Calculated properties

Hf2NiSi2 [C2/m]
functional: DFT (r2SCAN)
plasma frequency: 3.02 eV
root-mean-square Fermi velocity: 3.06 ×10⁵ m/s
ρ0 × λ: 19.4 ×10⁻¹⁶ Ω m²
min. plasma freq.: 2.72 eV
maximum plasma energy ħω_p: 3.29 eV
resistivity scaling figure of merit ρλ for the best axis: 17.5 ×10⁻¹⁶ Ω m²